DFT results

Calculations on rutile TiO2 with 2 Ca for Ti and 2 O vacancies in 8 formula units (lowest arrangement found, stress-free, space group Ima2) with HSE06 on r2SCAN+rVV10 geometries (remark: not checked against measurements; the rutile cell is probably only metastable; the rutile cell is partly reconstructed) yield a calculated band gap of 4.24 eV.